DFT results

Compound, Space group, Case, Method, Remark, Result
Mo2WTa, Fm-3m, "(110) slab, d_slab = 6.7 Å", PBEsol, doubtful, average DOS within approximately ±0.2 eV of the Fermi level 1.051 states/eV per atom
ordered Ga0.5Al0.5BN2, P3m1, "(11-20) slab, d_slab = 5.8 Å", optB88-vdW, -, ionization energy 5.38 eV
ordered MgGe0.5Si0.5O3, R3, "point defect In_Ge, 1 in every 4 substituted", PBE, -, total spin magnetic moment of the cell 1 μ_B; largest local magnetic moment (spin contribution) 0.094 μ_B
SnHfS2Se2, P3m1, "point defect Zr_Sn, 1 in every 4 substituted", LDA+U, -, calculated E_LUMO − E_HOMO 0.040 eV
B20 manganese monosilicide, -, "(001) slab, d_slab = 8.9 Å", r²SCAN+rVV10, -, average DOS within approximately ±0.2 eV of the Fermi level 0.564 states/eV per atom; spin polarization near the Fermi level 9.19 %; largest local magnetic moment (spin contribution) 3.210 μ_B
InAlAsSb, R3m, -, PBE+D3(BJ), -, calculated E_LUMO − E_HOMO 0.000 eV
Pd4Co2Si3, Amm2, -, r2SCAN, -, average DOS within approximately ±0.2 eV of the Fermi level 0.405 states/eV per atom; spin polarization near the Fermi level -41.49 %; largest local magnetic moment (spin contribution) 1.025 μ_B
ordered InSe0.5S0.5, P6_3mc, "two-dimensional (2D) nanosheet, number of layers: 3", HSE06@PBE, -, "calculated direct gap Eg,dir 1.630 eV"